According to HSE06 ΔSCF on r²SCAN geometries, Ta on Hf's site next to Y on Zr's site in HfZrO4 [Pc] (polar orthorhombic phase, Hf and Zr in alternate (001) planes, charge 0, atom: Ta with 7 O at 1.93 to 2.26 Å, part of the defect) (remark: such values missed their lab check, which had only other elements; the frozen core may make Ta's shifts 10 to 20% too large) has a Ta 4f binding energy minus that of tantalum substituting for hafnium in charge state +1 of -0.24 eV.
At the PBEsol ΔSCF on r²SCAN geometries level, the silicon–tantalum complex (SiHf–TaHf) in monoclinic hafnium dioxide (charge +1, atom: Ta with 7 O at 1.96 to 2.24 Å, part of the defect) (remark: such values missed their lab check, which had only other elements; the frozen core may make Ta's shifts 10 to 20% too large) shows a Ta 4f binding energy minus that of tantalum substituting for hafnium in charge state +1 of -0.35 eV.
At the PBEsol ΔSCF on r²SCAN geometries level, a Ta atom (bonded to 1 C at 1.82 Å and 5 N at 2.14 to 2.67 Å; bonded to the added C; 0.3 Å outside the electrode's outer plane) at C on O's site (2.1 Å into the amorphous Al2O3 from the electrode's outer plane) in a stack of sandwich of non-crystalline Al₂O₃ between TaN(001) slabs (oxygen content raised by 4.8 atoms per nm²) (remark: atoms' shifts narrowly missed their lab check; one small model of the interface; the stack has a lower, rebuilt form) shows a Ta 4f CLS vs. the same atom with the defect absent of -1.29 eV, an initial-state Ta 4f binding energy shift relative to the same atom in the defect-free structure of -1.64 eV and a screening part of the defect-induced Ta 4f core-level shift (same atom, with vs. without the defect) of 0.35 eV.
At the LAK ΔSCF on r²SCAN geometries level, a Ta atom (bonded to 5 O at 1.83 to 2.14 Å; 2.4 Å from the defect's centre; 3.3 Å into the amorphous Ta2O5 from the electrode's outer plane) at an O vacancy (1.9 Å into the amorphous Ta2O5 from the electrode's outer plane) in a stack of sandwich of non-crystalline Ta₂O₅ between TiN(001) slabs (oxygen content raised by 5.2 atoms per nm²) (remark: atoms' shifts narrowly missed their lab check; one small model of the interface; a lower structure may be missing; a final state screened by an electron from the metal, up to 1 eV under the poorly screened one; the shift's zero is unsure by a few tenths of an eV) shows a Ta 4f core-level shift relative to the mean binding energy 3 to 5.5 Å from the metal in defect-free amorphous Ta₂O₅ of -0.30 eV.
At the PBEsol ΔSCF on r²SCAN geometries level, the chlorine–tantalum complex (ClO–TaZr) in monoclinic zirconium oxide (charge -2, on the O site with 3 Zr at 2.05 to 2.16 Å, atom: Ta with 5 O at 2.02 to 2.22 Å, 1 Cl at 2.46 Å and 1 Zr at 2.71 Å, part of the defect) (remark: such values missed their lab check, which had only other elements; the frozen core may make Ta's shifts 10 to 20% too large) shows a Ta 4f binding energy minus that of tantalum substituting for zirconium in charge state +1 of -3.82 eV.